Computed values

Within DFT (r2SCAN), Sr2ZnGa5 (space group Cmcm) is found to have an E_f of -0.4 eV per atom. Cu2AuGa (space group #123) was studied in DFT (r2SCAN), where its energy width ΔE of the hyperbolic window equals 0.00 eV and its interband ε_2 averaged over 800–2500 nm equals 14.